Within PBEsol on HSE06 geometries, interstitial C (charge -1; spin moment 1 μB; 2.2 Å into the 4H-SiC from the interface at the C face (000-1) of 4H-SiC; nearest its centre are C at 0.0 Å, C at 1.5 Å and C at 1.5 Å) in a stack of 4H-SiC with SiO$_2$ films on its polar faces (remark: atoms' shifts narrowly missed their lab check; one small model of the interface) is found to have a defect-induced chemical shift of the carbon 1s binding energy (initial state, one atom, lower-valued of 2 environments at 1.5 Å from the defect centre) of -2.06 eV, an initial-state C 1s core-electron binding energy shift (ΔCEBE) induced by the defect on one atom lying 1.5 Å from its centre, the higher in value of 2 classes at that radius of -0.25 eV, a defect-induced chemical shift of the silicon 2p binding energy (initial state, one atom, lower-valued of 2 environments at 2.0 Å from the defect centre) of -0.51 eV, an initial-state Si 2p core-electron binding energy shift (ΔCEBE) induced by the defect on one atom lying 2.0 Å from its centre, the higher in value of 2 classes at that radius of -0.21 eV, a change in initial-state Si 2p binding energy caused by the defect at one atom 2.5 Å from its centre of -0.63 eV and a defect-induced chemical shift of the carbon 1s binding energy (initial state, one atom, lower-valued of 2 environments at 2.6 Å from the defect centre) of -0.86 eV.